Calculated properties

uncovered Mo(110) vs. NH2/NH-terminated amorphous Si3N4 (4.3 and 4.3 per nm² respectively), initial uptake of dicarbonyl(methylcyclopentadienyl)(nitrosyl)molybdenum after the inhibitor (dimethylamino)trimethylsilane (100 Pa; a layer with a one-molecule gap in each cell wherever it stays), precursor at 10 Pa by transition-state theory on r²SCAN+rVV10 (no better than guessing on published processes) (remark: this method missed its lab check on sticking probabilities; first steps on ideal surfaces, not a film's selectivity; one patch of a glass that a learned potential made; the slab has a lower form; this approach missed its lab check on selectivity; uptake on Mo(110) may be too high) → base-10 logarithm of the uptake rate on Mo(110) relative to Si3N4 at 150 °C 11.4, base-10 logarithm of the uptake rate on Mo(110) relative to Si3N4 at 250 °C 10.3, base-10 logarithm of the uptake rate on Mo(110) relative to Si3N4 at 350 °C 9.5